First-principles data

Task: estimate the PBEsol result for TaW$_{3}$ [Fm-3m].
Answer: density of states within about 0.4 eV of the Fermi energy 0.391 states/eV per atom, Drude plasma energy ħω_p averaged over directions 7.282 eV, orientationally averaged ρλ figure of merit 8.711 10⁻¹⁶ Ω m² and ΔE$_{mix}$ vs. Im-3m W and Im-3m Ta -89.46 meV per atom

Q: What does Tersoff (force field) give for CSi$_{3}$ [R3m]?
A: The cell volume per atom is 14.4 Å³ per atom.